Simulation summary

| formula | space group | system | theory | remark | energy relative to the P21/m structure [meV/atom] |
|---|---|---|---|---|---|
| trigonal AlSBr | P3m1 | - | r2SCAN0 | doubtful: it includes the strain energy of another functional's geometry | 20.03 |
| orthorhombic CsRbAgBi | Ama2 | - | WC | doubtful: it includes the strain energy of another functional's geometry | 5.24 |
| SrScAgTe3 | C2/m | - | hybrid DFT (HSE06) | doubtful: it includes the strain energy of another functional's geometry | 44.38 |
| Pu | Fm-3m | - | vdW-DF-cx | not the ground state; doubtful: it includes the strain energy of another functional's geometry | 740.4 |
| cubic AuAg | Pm3̄m | - | WC | doubtful: it includes the strain energy of another functional's geometry | 36.58 |
| SrYAuS3 | C2/m | - | DFT (r2SCAN) | - | 24.19 |
| rhombohedral AuSn₂Bi | R3̄m | - | PET-OMat-S (machine-learned potential) | - | 82.13 |
| tetragonal CaSnS₂ | P4/nmm | initial space group: Pmn21 | LDA (VWN) | doubtful: it includes the strain energy of another functional's geometry | 0.05 |
| rhombohedral KHCl₂ | R3̄m | - | RPA@r2SCAN | - | 30.44 |
| rhombohedral VHg | R3̄m | - | WC | not the ground state; doubtful: it includes the strain energy of another functional's geometry | 210.5 |